Task: estimate the r²SCAN result for NbRh2Zn [No. 139].
Answer: modulus of elasticity in shear 83.5 GPa, elastic modulus (E) 223 GPa, Poisson's ratio 0.34, mass per unit volume 10.4 g/cm³, bulk modulus (K) 226 GPa and universal anisotropy index A^U 1.1

Q: What does r²SCAN give for CaLaPtRh [No. 38]?
A: The modulus of elasticity in shear is 26.7 GPa, the elastic modulus (E) is 71.6 GPa, the Poisson's ratio is 0.34, the mass per unit volume is 8.51 g/cm³, the bulk modulus (K) is 75.6 GPa and the universal anisotropy index A^U is 0.17.

Task: estimate the r²SCAN result for AlAuTiZn [No. 47].
Answer: modulus of elasticity in shear 64.5 GPa, elastic modulus (E) 166 GPa, Poisson's ratio 0.29, mass per unit volume 8.96 g/cm³, bulk modulus (K) 128 GPa and universal anisotropy index A^U 0.46

Q: What does r²SCAN give for As2SbSc6Se3 [No. 12]?
A: The modulus of elasticity in shear is 53.6 GPa, the elastic modulus (E) is 132 GPa, the Poisson's ratio is 0.23, the mass per unit volume is 5.05 g/cm³, the bulk modulus (K) is 82.3 GPa and the universal anisotropy index A^U is 0.45.

Task: estimate the r²SCAN+rVV10 result for C7H8CuIN2O [No. 2].
Answer: modulus of elasticity in shear 5.9 GPa, elastic modulus (E) 15.4 GPa, Poisson's ratio 0.30, mass per unit volume 2.53 g/cm³, bulk modulus (K) 12.2 GPa and universal anisotropy index A^U 1.5

Q: What does r²SCAN give for Ag4F7Rh [No. 216]?
A: The modulus of elasticity in shear is 3.7 GPa, the elastic modulus (E) is 11.0 GPa, the Poisson's ratio is 0.47, the mass per unit volume is 5.02 g/cm³, the bulk modulus (K) is 66.2 GPa and the universal anisotropy index A^U is 0.05.

Q: What does r²SCAN give for Ba3In2Sn4 [No. 12]?
A: The modulus of elasticity in shear is 20.6 GPa, the elastic modulus (E) is 51.7 GPa, the Poisson's ratio is 0.26, the mass per unit volume is 5.96 g/cm³, the bulk modulus (K) is 34.5 GPa and the universal anisotropy index A^U is 1.0.

Task: estimate the r²SCAN+rVV10 result for Sr2HfS4 [Pbam].
Answer: modulus of elasticity in shear 33.0 GPa, elastic modulus (E) 83.7 GPa, Poisson's ratio 0.27, mass per unit volume 4.64 g/cm³, bulk modulus (K) 59.9 GPa and universal anisotropy index A^U 0.32

Q: What does r²SCAN give for Ga5IrRu4 [No. 123]?
A: The modulus of elasticity in shear is 104 GPa, the elastic modulus (E) is 272 GPa, the Poisson's ratio is 0.30, the mass per unit volume is 11.6 g/cm³, the bulk modulus (K) is 230 GPa and the universal anisotropy index A^U is 0.08.

Task: estimate the r²SCAN+rVV10 result for C6H24B2CrN2 [C2/c].
Answer: modulus of elasticity in shear 5.8 GPa, elastic modulus (E) 14.7 GPa, Poisson's ratio 0.28, mass per unit volume 1.19 g/cm³, bulk modulus (K) 10.8 GPa and universal anisotropy index A^U 0.74

Q: What does r²SCAN give for Ca2ZrNbN4 [P2/m]?
A: The modulus of elasticity in shear is 143 GPa, the elastic modulus (E) is 342 GPa, the Poisson's ratio is 0.20, the mass per unit volume is 5.26 g/cm³, the bulk modulus (K) is 190 GPa and the universal anisotropy index A^U is 0.05.

Task: estimate the r²SCAN result for La2Mg3Pt2Al [Cm].
Answer: modulus of elasticity in shear 32.5 GPa, elastic modulus (E) 84.3 GPa, Poisson's ratio 0.30, mass per unit volume 7.02 g/cm³, bulk modulus (K) 68.2 GPa and universal anisotropy index A^U 0.74